tetragonal TiPd9Te2 (space group P4/mmm), neutral antisite Ti on the Te sublattice (TiTe), 24-site supercell, all Δμ = 0 relative to the elemental phases / r2SCAN+rVV10+SOC (remark: doubtful: it includes the strain energy of another functional's geometry) / formation energy: -1.46 eV
tetragonal Sr3Ca4Zn (space group P4/mmm) / r2SCAN / density of states within about 0.2 eV of the Fermi energy: 1.147 states/eV per atom
tetragonal Nb4VMn5 (space group P4/mmm), (110) facet, film 6.3 angstroms in thickness / r2SCAN (remark: doubtful) / density of states within about 0.2 eV of the Fermi energy: 0.695 states/eV per atom / spin polarization ratio near the Fermi energy: -11.86 % / largest on-site spin moment: 3.199 μB
orthorhombic AuSn4Sb3 (space group Pmn21) / PBEsol / Debye characteristic temperature from elastic data: 148.1 K
InGa2Te3, neutral antisite Ga on the Te sublattice (GaTe) (site 6 of 6) in a sheet, 36 atoms per supercell / HSE06 (remark: doubtful) / electron affinity χ: 4.56 eV
delafossite CuGaO2 (space group R-3m), (10-10) facet, film 5.1 angstroms in thickness / LDA / work function φ: 5.59 eV
cubic ordered Mg0.75Cd0.25Se (space group P-43m), P-for-Se substitution (PSe), 1/16 substitution / HSE06 / calculated widest band gap in the vicinity of the Fermi level: 2.422 eV
orthorhombic Rb2CdFCl3 (space group Immm), (010) facet, film 12.9 angstroms in thickness / r2SCAN+D3(BJ)-ATM / electron affinity χ: 2.43 eV
ScIn3Al4N8 (space group P3m1), Cd substituting for Al (site 2 of 4), 8.33% Cd / HSE06 / calculated widest band gap in the vicinity of the Fermi level: 1.744 eV / calculated highest occupied to lowest unoccupied eigenvalue gap: 0.000 eV
orthorhombic Zr5FePt2 (space group Pbam), (010) facet, film 10.3 angstroms in thickness / HSE06 / work function φ: 3.47 eV
double perovskite Cs2AgAuCl6 (space group I4/mmm), (100) facet, film 7.2 angstroms in thickness / PBEsol / valence band maximum below the vacuum level: 6.31 eV
PdAuIn2 (space group P-3m1), (10-10) surface, 10.9 Å film / BEEF-vdW / work function φ: 4.14 eV